First-principles data

Calculations on W2IrPt (space group P4/mmm) with r²SCAN yield a length of lattice vector a of 2.736 Å and a unit-cell parameter c of 8.055 Å.
Calculations on the (001) surface of Sn2HgBi2 (space group P-1) (5.7 Å film) with optB86b-vdW yield a workfunction of 4.38 eV.
With SevenNet-l3i5 (machine-learned potential), we obtain for LaNiSiN (space group P4/nmm) a ΔEf of -1.06 eV per atom.
With r²SCAN, we obtain for a (11-20) slab of scandium(III) telluride (Sc2Te3) (space group R-3) (3.5 Å film) an E_surf of 0.63 J/m².
With PBEsol, we obtain for a (100) slab of TiIn3 (space group I4/mmm) (4.2 Å film) (remark: doubtful) a DOS within ~0.2 eV of EF of 1.055 states/eV per atom.
Calculations on a (010) slab of CuAlSeTe (space group Cc) (8.2 Å film) with MACE-MPA-0+D3(BJ) (machine-learned potential) yield an E_surf of 0.57 J/m².
Calculations on a (110) slab of Sc4TiAs5 (space group I4/m) (11.9 Å film) with HSE06 (remark: doubtful: it includes the strain energy of another functional's geometry) yield an E_surf of 1.12 J/m².
With r²SCAN, we obtain for a (110) slab of Ni8In (space group I4/mmm) (10.7 Å film) a workfunction of 4.71 eV.
Calculations on CaLa2As2 (space group P4/mbm) with r²SCAN yield a calculated bandgap energy of 0.00 eV.
Calculations on BaGa2Ge2 (space group Cmcm) with r²SCAN yield a DOS within ~0.2 eV of EF of 0.118 states/eV per atom.
With HSE06, we obtain for Co4In4Sn2BiSb (space group Pm) (remark: doubtful: it includes the strain energy of another functional's geometry) an energy of mixing ΔE_mix (reference states: Co2In2SnSb and Co2In2SnBi, both in space group R3m) of 1.885 meV/atom.
Calculations on a Ni substitutional on Cu in Cu2In2Sb (space group C2/m) (1 in 12) with PET-OMat-S (machine-learned potential) yield a substitutional energy of -0.27 eV.